DFT results

a single Ti adatom on Ru(0001), with a full layer of H in fcc hollows; rev-vdW-DF2 (remark: the same calculation in r2SCAN+rVV10 missed its lab check on barriers; it has partly or wholly broken a bond of the surface); hopping diffusion barrier in the easiest direction 0.580 eV
Cu on Ir(111)-supported pseudomorphic bilayer Ru (one adatom); DFT-PBEsol (remark: not checked against measurements; the added element's arrangement is assumed); hopping diffusion barrier in the easiest direction 0.125 eV
isolated Cu adatom on Mo(110) whose top layer contains Pb at a fraction of 1/4; DFT-PBEsol (remark: not checked against measurements; the added element's arrangement is assumed); hopping diffusion barrier in the easiest direction 0.763 eV
isolated Mo adatom on Cu(100) under 3% biaxial tensile strain; r²SCAN+rVV10 (remark: not checked against measurements); hopping diffusion barrier in the easiest direction 0.485 eV; barrier for exchange with a surface atom 0.612 eV